Calculated properties

compound & symmetry & system & functional & remark & result \\
\hline
HfF$_4$/a-SiO$_2$ (2.1 OSiMe3 nm⁻², 2.1 OH nm⁻²) & - & not dissociated, surface concentration 0.69E14 cm-2 & r²SCAN+rVV10 & distant slab atoms move, so it may depend on the cell's size; one small patch, and a learned potential made the glass; the surface is metastable, as it has a lower form & surface deformation energy 0.46 eV; ΔE$_{def}$ of the adsorbate 0.60 eV; E$_{int}$ between the deformed adsorbate and surface -2.55 eV; ΔE$_c$,nl on adsorption (nonlocal dispersion term) -0.36 eV; ΔZPVE upon adsorption 0.02 eV; top harmonic vibrational wavenumber of the adsorbate 697 cm^-1 \\
surface reaction Ta(CH$_3$O)$_2$* + H* → Ta(CH$_3$O)* + CH$_3$OH* on the Al-terminated Al$_3$Ta(110) surface & - & - & rev-vdW-DF2 & this method missed its lab check; the saddle is only one stage's, and another may be higher; DFT didn't follow the whole path & transition-state energy relative to the separately adsorbed reactants 1.47 eV \\
amorphous In-Ga oxide (In:Ga = 1:2) & - & O atom (bonded to 1 In and 2 Ga; 3.36 Å from the defect) at interstitial H (charge +1; as a hydroxyl; nearest metals Ga at 2.5 Å, Ga at 2.6 Å, In at 2.7 Å, Ga at 2.7 Å and In at 2.9 Å) & r2SCAN & not checked against measurements; a learned potential made the glass; includes a lasting rearrangement of the glass; without the cell's charged background, about 0.2 eV higher per unit of positive charge; with the core hole its sign may differ & O 1s XPS binding energy shift (initial-state approximation) referenced to the mean of all O sites in the defect-free film 0.51 eV; O 1s binding energy shift in the initial-state approximation, relative to the same atom without the defect 0.04 eV \\
CH$_3$ adsorbate on a distorted, bare cubic TaN(100) slab & - & not dissociated, surface concentration 0.65E14 cm-2 & r²SCAN+rVV10 & the thin slab distorts; the surface is metastable, as it has a lower form & surface deformation energy 0.41 eV; ΔE$_{def}$ of the adsorbate 0.42 eV; E$_{int}$ between the deformed adsorbate and surface -3.38 eV; ΔE$_c$,nl on adsorption (nonlocal dispersion term) -0.15 eV; ΔZPVE upon adsorption 0.13 eV; top harmonic vibrational wavenumber of the adsorbate 3057 cm^-1 \\
amorphous SiOₓ with x = 1.5 (modelled as Si44O66) & - & reaction Si-Si + HF → Si-F + H-Si of one molecule with one Si-Si bond, at one 2.37 Å bond picked for a low product, with the attacked Si bonded to 3 O and 1 Si, and the leaving Si to 2 O and 2 Si at angles of 99°, 109° and 117° to the bond & r²SCAN+rVV10 & barely checked against measurements; the glass is a bond-switching model; other bonds change too; probably about 0.2 eV too low, to judge by coupled cluster on molecules & E(TS) − E(free molecule) − E(empty glass) 1.38 eV; energy barrier relative to the most stable pre-reaction complex at the bond 1.72 eV \\
hydrogen-terminated Si(001) 2×1 surface & - & band of the Si-H stretch of SiH2 bonded to two Si (the higher in wavenumber of 2 such; one mode per cell) at the reacting site before the step H* + H* → H2(g) (with both atoms from the first of two neighbouring top atoms that aren't dimerised (SiH-H and GeH-H); each site atom also has an outer H), simulation cell of 2.4 nm² & r²SCAN+rVV10 & - & harmonic frequency 2199 cm^-1; band position with Morse anharmonic correction 2120 cm^-1; harmonic band position after H → D exchange 1584 cm^-1 \\
a-InGaZnO (In:Ga:Zn = 1:1:2) & - & O atom (bonded to 2 In, 1 Ga and 1 Zn at 1.89 to 2.36 Å), defect-free, melt-quenched sample 1 & r²SCAN with semicore states & such values missed their lab check; a learned potential made the glass & ¹⁷O quadrupole coupling constant (C_Q) 3.90 MHz \\
clean Ru(0001) surface & - & reaction Ru(EtCp)2 → C14H17Ru* + H* (by C-H scission; Ru(EtCp)2 = bis(ethylcyclopentadienyl)ruthenium) at a full inhibitor layer of 1,2-ethanedithiol (bound by ethanedithiol → C2H5S2* + ½ H2; 3.2 per nm²), less one molecule per cell,, at a gas pressure of 10 Pa, in a 1.57 nm² simulation cell & transition-state theory on optB88-vdW//r²SCAN+rVV10 & not checked against measurements; assumes that the H is carried off; with estimated vibrations & log10 of the site-normalized net reaction rate in s⁻¹ at 150 °C, with competing channels neglected 4.2; log10 of the site-normalized net reaction rate in s⁻¹ at 250 °C, with competing channels neglected 4.1; log10 of the site-normalized net reaction rate in s⁻¹ at 350 °C, with competing channels neglected 4.1 \\
4H-SiC & P6$_3$mc, No. 186 & native carbon interstitial ($\mathrm{C_{i}}$), 4H polytype, charge +1, spin 1/2, about C1 symmetry, nucleus: Si with 4 C at 1.83 to 1.87 Å, 1.83 Å from the atom with the most spin & HSE06 & the isotropic part lacks core polarization & ²⁹Si A-tensor principal component of least magnitude -14.4 MHz; ²⁹Si A-tensor principal component of second-largest magnitude -14.8 MHz; silicon-29 hyperfine interaction along the principal axis of strongest coupling -21.8 MHz \\
slab of AlN(0001) with NH$_3$ on one quarter of the topmost Al atoms and NH$_2$ on all the others & - & etch step *Al + *NH2 + HI(g) → *Al-I + NH3(g) (HI turning NH2 into NH3), in-plane cell area of 1.00 nm² & rev-vdW-DF2//r²SCAN+rVV10 & not checked against measurements; other bonds change too; the polar slab has an unscreened field & energy of reaction for infinitely separated reactants and products 1.47 eV \\
bcc W(100) surface with one Ti adatom per surface cell & - & surface unit cell of area 161 Å² & r²SCAN + Boltzmann transport & this method missed its lab check; the bare face reconstructs in this cell & 1 − p, with p the Fuchs specularity parameter (0 for specular reflection) 0.630; thickness-normalized surface resistivity contribution, Δρ·t per surface, thick film 12.26 μΩ cm nm; diffuse surface scattering cross section per defect 32.6 Å²; Δ(ρd) at 1 defect/nm², relative to the clean surface 6.34 μΩ cm nm \\
polar orthorhombic (Pca21) HfO$_2$ with In on 6.25% of the cation sites and compensating vacancies on 1.56% of the O sites & - & one Hf$_{30}$In$_2$O$_{63}$ quasi-random supercell as a single-domain (111) film, equibiaxial strain of +2%, Voigt axes set with 1 on the long axis and 3 on the polarization vector counted from the fluorite structure & PBEsol & not checked against measurements & elastic tensor component C$_{11}$ 296 GPa; elastic tensor component C$_{22}$ 363 GPa; elastic tensor component C$_{33}$ 367 GPa; elastic tensor component C$_{23}$ 114 GPa; elastic tensor component C$_{13}$ 85 GPa; elastic tensor component C$_{12}$ 110 GPa \\
perovskite (SrTiO$_3$)_4 containing 1 Sr-site La and 1 Ti-site Al & - & lowest arrangement found, (001) film clamped to the lattice of SrMoO3, space group P1, pseudocubic axes a ≤ b & PBEsol & the same calculation in r2SCAN+rVV10 missed its lab check; for one orientation of the dopants; the cell is polar, so this may be a frozen ferroelectric's response; r2SCAN+rVV10 missed a lab check of how strain shifts anatase's soft mode; omits the quantum motion that keeps real SrTiO3 non-polar & wavenumber of the soft transverse optical phonon polarised along a 118 cm^-1; soft-mode frequency along the b axis 43 cm^-1; frequency of the c-polarised soft phonon 132 cm^-1; soft-mode share of the a-axis lattice permittivity 0.19; b-axis soft-mode contribution normalized to the b-axis ionic dielectric constant 0.44; soft-mode share of the c-axis lattice permittivity 0.21 \\
bare (010) surface of NiSi (space group Pnma, b < a and b < c) & - & surface Ni atom (bonded to 4 Si, and to Si of the adsorbate; level with the adsorbate-free surface's top heavy atom) beside reacted SiF2 (split into FSi (on Ni and Si) and F (on Si)), coverage = 0.89/nm2 & PBEsol ΔSCF on r²SCAN+rVV10 geometries & its lab check passed, but had no case like this; the thin slab distorts; the surface is metastable, as it has a lower form; other products may be lower & Ni 2p3/2 binding energy shift relative to the substrate peak -0.38 eV \\
gaseous Si(NH2)(OMe) & - & name: amido(methoxo)silicon & r²SCAN-D4//ωB97X-D3(BJ) & not checked against measurements; more diffuse functions might bind the anion more; the ion is at best metastable & adiabatic electron affinity EA_ad -0.34 eV; vertical detachment energy (VDE) of the anion 0.46 eV \\
the reaction CH3C(CH3)NH* → CH3C(CH3)N* + H* on Si-terminated TaSi2(10-12) & - & - & rev-vdW-DF2 & the surface itself rearranges & N-H separation at the saddle point for the dissociating bond 1.46 angstrom; magnitude of the imaginary vibrational wavenumber at the saddle point, slab kept rigid 1307 cm^-1; q$_{Bader}$(ads) at the TS -1.30 e; zero-point energy correction to the forward activation energy -0.21 eV \\
Al$_3$Li & Pm$\bar{3}$m, No. 221 & V_Al–V_Li complex & RPBE + transition-state theory with r²SCAN vibrations & the same calculation in r2SCAN missed its lab check on diffusion in compounds; its lowest form is 2 × Li vacancy plus Li on Al's site & base-10 logarithm of the defect diffusivity in cm²/s at 300 °C -7.4 \\
aqueous cleavage of the Hf-O bond of Hf(OH)3-OTi(OH)3 (a cluster model of doped or mixed HfO2) by H3PO4 & - & 3 added explicit waters, c(etchant) = 1 mol/L, via initial addition of the new group to the metal & ωB97M-V/SMD//B3LYP-D4 & this method missed its lab check; the metal has fewer neighbors than in many solids, so may react far more easily than its film; the metal may hold too few waters; ωB97M-V's barriers on metals are below measured ones; forms with a further bridge, which can be much lower, were left out & free energy of activation ΔG$_{act}$ (25 °C, max. rise from reactants or any prior minimum) 85.9 kJ mol⁻¹; log₁₀(k$_{TST}$/s⁻¹) per bond (25 °C, [etchant] = 1 M) -2.3 \\
Br + Br system (two neutral atoms in free space) & - & most stable electronic state found, E = 0 for the dissociated atoms & scalar-relativistic r²SCAN & not checked against measurements & energy relative to the separated atoms at R = 1.3 Å 43.38 eV; energy relative to the separated atoms at R = 1.4 Å 27.38 eV; energy relative to the separated atoms at R = 1.5 Å 16.65 eV; energy relative to the separated atoms at R = 1.6 Å 9.519 eV; energy relative to the separated atoms at R = 1.8 Å 1.796 eV; energy relative to the separated atoms at R = 2 Å -1.273 eV \\
an isolated pair of neutral Ca and Hf atoms & - & lowest electronic state found, classical scattering by the repulsive part of the potential, by centre-of-mass energy & scalar-relativistic PBE0 & not checked against measurements & diffusion cross section at 100 eV 4.26 Å²; diffusion cross section at 300 eV 2.62 Å²; diffusion cross section at 1000 eV 1.43 Å²; diffusion cross section at 3000 eV 0.746 Å² \\
zinc-blende CdS & F-43m & Sn on Cd's site & HSE06 & a charge may not be stable & ZPL energy for hole capture by the +1 charge state 1.47 eV; structural relaxation energy after a defect of charge +1 captures a hole 0.76 eV; average phonon energy ⟨ħω⟩ for hole trapping at a defect of charge +1 32 meV; lower bound on the Huang–Rhys factor S for hole capture in charge state +1 23.6; classical hole capture barrier from the configuration coordinate diagram (initial charge +1) 0.17 eV; peak emission energy E$_{em}$ for hole capture at charge +1 (if radiative) 0.72 eV \\
free pair of neutral krypton and xenon atoms & - & for the lowest-energy unrestricted determinant found & scalar-relativistic r²SCAN & - & twice the total spin projection (2S_z) at 1.3 Å 2; twice the total spin projection (2S_z) at 1.4 Å 0.00; twice the total spin projection (2S_z) at 1.5 Å 0.00; twice the total spin projection (2S_z) at 1.6 Å 0.00; twice the total spin projection (2S_z) at 1.8 Å 0.00; twice the total spin projection (2S_z) at 2 Å 0.00 \\
isolated Ta atom on a suspended pristine 1H-MoTe$_2$ monolayer & - & - & rev-vdW-DF2 on r²SCAN+rVV10 geometries & not checked against measurements; the top is a crossing of two electronic states; a trap on the path costs more to leave; assumes that the spin changes freely & out-of-plane migration barrier through the layer from the landing site 0.27 eV \\
gas-phase ion-pair formation e⁻ + Rh(acac)(cod) → Rh(acac)⁻ + cod⁺ + e⁻ & - & acac: acetylacetonato, cod: 1,5-cyclooctadiene & ωB97M-V//ωB97X-D3(BJ) & not checked against measurements; the double hybrid and the other functionals disagree; a ground state's spin is unsure; spin-contaminated & thermodynamic threshold energy at 0 K 11.57 eV \\
electron-impact ion-pair formation from gas-phase HfHF$_2$ giving HfF$_2$⁺ and H⁻ & - & - & B2GP-PLYP-D3(BJ)//ωB97X-D3(BJ) & not checked against measurements & thermodynamic threshold energy at 0 K 10.07 eV \\
free pair of neutral zinc and osmium atoms & - & for the lowest-energy unrestricted determinant found & scalar-relativistic r²SCAN & - & twice the total spin projection (2S_z) at 0.35 Å 0.00; twice the total spin projection (2S_z) at 0.4 Å 0.00; twice the total spin projection (2S_z) at 0.45 Å 0.00; twice the total spin projection (2S_z) at 0.5 Å 0.00; twice the total spin projection (2S_z) at 0.6 Å 0.00; twice the total spin projection (2S_z) at 0.7 Å 0.00 \\
atomic F adsorbed on Ge(100)-(2×1), with one H on each dimer atom & - & coverage 0.78 per nm² & RPBE-D3//r²SCAN+rVV10 & not checked against measurements; a bond of the surface opens & adsorption energy (negative if bound) -3.12 eV; adsorption energy relative to ½ F$_2$ -2.14 eV \\
HfN & Fm$\bar{3}$m, No. 225 & manganese substituting for nitrogen ($\mathrm{Mn_{N}}$) & r2SCAN & - & net Bader charge of manganese -1.86 e; local magnetic moment on Mn 0.0 Bohr magnetons; V$_{rel}$ 12.2 Å^3; shortest manganese-hafnium distance 2.31 angstrom \\
a-InGaZnO (In:Ga:Zn = 2:2:1) & - & Ga atom (bonded to 5 O at 1.86 to 2.28 Å), defect-free, melt-quenched sample 4 & HSE06 on r²SCAN geometries & such values missed their lab check; a learned potential made the glass & C_Q(⁷¹Ga) 14.8 MHz \\
SiF3-NHSi(OH)3 (silicon nitride cluster model) + HF2⁻ in water at the first intermediate of Si-N cleavage & - & 3 further explicit waters, etchant at 1 mol/L, associative path; at this point: adduct & B3LYP-D4/C-PCM & - & Si-N bond distance (bond to the leaving group) 1.719 angstrom \\
aqueous cleavage of the Sb-O bond of Sb(OH)2-OSb(OH)2 (a cluster model of the native oxide of a III-V compound of Sb) by HF & - & extra explicit H2O: 3, etchant: 1 M, path: second alternative to the lowest found, mechanism: associative & r²SCAN-D4/SMD//B3LYP-D4 & this method missed its lab check; rough, as a constrained structure stands in for a saddle & free energy of activation ΔG$_{act}$ (25 °C, max. rise from reactants or any prior minimum) 38.3 kJ mol⁻¹ \\
clean Mo(110) surface & - & inhibitor layer of butyl(dimethylamino)dimethylsilane (bound by SiMe2(nBu)(NMe2) → SiC8H20N* + ½ H2), supercell area of 1.54 nm² & rev-vdW-DF2//r²SCAN+rVV10 & r2SCAN+rVV10 missed its lab check on layers' densities and losses & areal density at saturation (limit: no sites left, or further molecules bound more than 1.3 eV less strongly than the first) 2.0 molecules per nm² \\